Simulation summary

DFT (LDA) gives PtNi6 (R-3) (remark: doubtful: it includes the strain energy of another functional's geometry) an E_f of -0.01 eV/atom.

SOGGA11 gives YInCu₂Sn₂S₆ (C2) (remark: doubtful: it includes the strain energy of another functional's geometry) an E_f of -0.65 eV/atom.

DFT-r2SCAN predicts that the titanium germanide Ti₃Ge₂ (P4/mbm) has an E_f of -0.71 eV/atom.

r2SCAN+D3(BJ) gives the niobium vanadium oxide Nb₃VO₁₀ (Pm) an E_f of -2.75 eV/atom.